antiperovskite Ca3PbO [Pm-3m], at 2 GPa | GGA-PBE | softest optical mode frequency at q = 0 (negative if unstable): 98.02 1/cm
YSc2Al3N6 [C2/m], biaxially strained by +2% in the (001) plane | GGA-PBEsol | softest optical mode frequency at q = 0 (negative if unstable): -157.5 1/cm | average high-frequency dielectric constant: 8.103 | static refractive index n(0) averaged over directions: 2.846
TaNbN2 [Cm] | PET-OMAD-S (machine-learned potential) | softest optical mode frequency at q = 0 (negative if unstable): 143.2 1/cm
Ga2PAs [Cm] | GGA-PBE | softest optical mode frequency at q = 0 (negative if unstable): 65.02 1/cm
GaAlNP [P3m1] | PET-OMAD-S (machine-learned potential) | softest optical mode frequency at q = 0 (negative if unstable): 109.8 1/cm
Al4Te2SeS [P3m1], at a pressure of 4 GPa | MACE-MPA-0+D3(BJ) (machine-learned potential) | softest optical mode frequency at q = 0 (negative if unstable): 35.91 1/cm
Pb2TiHfO6 [P4/mmm] | SevenNet-l3i5+D3(BJ) (machine-learned potential) | softest optical mode frequency at q = 0 (negative if unstable): -210.3 1/cm
K2WAgF6 [Fm-3m] | PET-MAD-S 1.6 (machine-learned potential) | softest optical mode frequency at q = 0 (negative if unstable): -115.2 1/cm
MoW3S8 [R3m], -2.25% (0001) biaxial strain, out-of-plane dimension fixed | PBE+D3(BJ) | softest optical mode frequency at q = 0 (negative if unstable): 138.5 1/cm | average high-frequency dielectric constant: 12.12 | static refractive index n(0) averaged over directions: 3.481
Mn4FeNiB4 [C2/m] | SevenNet-l3i5 (machine-learned potential) | softest optical mode frequency at q = 0 (negative if unstable): 116.8 1/cm
Cs2AuInBr6 [Fm-3m], using the Cs2AgInBr6 cell parameters | GGA-PBE | softest optical mode frequency at q = 0 (negative if unstable): -42.46 1/cm
In2WO6 [P42/mnm], +2% biaxial strain in the (001) plane | GGA-PBE | softest optical mode frequency at q = 0 (negative if unstable): 53.32 1/cm
CaF2-type CoSi2, biaxially strained by -1.5% in the (111) plane | PET-OMAD-S (machine-learned potential) | softest optical mode frequency at q = 0 (negative if unstable): 333.0 1/cm
RuCoAl2 [P4/mmm] | LDA | softest optical mode frequency at q = 0 (negative if unstable): 184.1 1/cm
InN, -2.25% (11-20) biaxial strain, out-of-plane dimension fixed | GGA-PBE | softest optical mode frequency at q = 0 (negative if unstable): 79.66 1/cm
Zn3S2Se [P3m1], -2.4% biaxial strain in the (11-20) plane | GGA-PBE | softest optical mode frequency at q = 0 (negative if unstable): 51.70 1/cm | average high-frequency dielectric constant: 6.367 | static refractive index n(0) averaged over directions: 2.523
NaAuSe [Cmme] | GGA-PBE | softest optical mode frequency at q = 0 (negative if unstable): -87.95 1/cm
Co2Pd [P-3m1], -3% (0001) biaxial strain, out-of-plane dimension fixed | MACE-MPA-0 (machine-learned potential) | softest optical mode frequency at q = 0 (negative if unstable): 110.7 1/cm
Mn2NiZnAl4 [Pmmm] | SevenNet-0 (machine-learned potential) | softest optical mode frequency at q = 0 (negative if unstable): 59.19 1/cm
Ge11Si [P3m1] | GGA-PBE | softest optical mode frequency at q = 0 (negative if unstable): 39.26 1/cm
NaLaTi2O6 [P4/mmm] | GGA-PBE | softest optical mode frequency at q = 0 (negative if unstable): -68.27 1/cm
GeSi7 [Pmm2], under +4.5% shear between [100] and [010] | Tersoff (force field) | softest optical mode frequency at q = 0 (negative if unstable): 135.9 1/cm
WSe3 [P4/nmm] | PET-OMAD-S (machine-learned potential) (remark: doubtful: it relaxed to a cell whose proportions differ from the given one's by over 8%) | softest optical mode frequency at q = 0 (negative if unstable): -57.54 1/cm
SnGeSi2O8 [Pmmm] | GGA-PBE | softest optical mode frequency at q = 0 (negative if unstable): -35.29 1/cm | average high-frequency dielectric constant: 4.061